Task: estimate the PET-OMAD-S (machine-learned potential) result for AgPS [Pnma] (remark: without LO-TO splitting).
Answer: maximum zone-center phonon frequency (no LO-TO splitting) 507 cm^-1

Q: What does GGA-PBEsol give for GaAlBP3 [P3m1] (at 16 GPa) (remark: without LO-TO splitting)?
A: The maximum zone-center phonon frequency (no LO-TO splitting) is 773 cm^-1.

Task: estimate the SevenNet-0 (machine-learned potential) result for Hf2YN3 [P-3m1] (+1% uniaxial strain along [0001]) (remark: without LO-TO splitting).
Answer: maximum zone-center phonon frequency (no LO-TO splitting) 420 cm^-1

Task: estimate the GGA-PBEsol result for GaB2P2Sb [P3m1] (remark: without LO-TO splitting).
Answer: maximum zone-center phonon frequency (no LO-TO splitting) 720 cm^-1